Computed values

(11-1) Mg2Cd2Te3Se surface in C2, outermost layer CdTe, subsurface Te, from the bulk band edges
functional: r2SCAN+rVV10
electron affinity: 4.13 eV

YAM (Y4Al2O9), neutral Y monovacancy, 4e site (0.16, 0.62, 0.58), under Y-rich conditions
functional: r²SCAN
defect formation energy: 14.42 eV

(001) KCeSiS4 surface in P21/m, outermost layer K, subsurface S
functional: r2SCAN+rVV10
surface energy: 0.26 J/m²

Mo2SbS2 in P21/m, (10-1) surface, ending in Sb over S
functional: r²SCAN
surface energy: 0.42 J/m²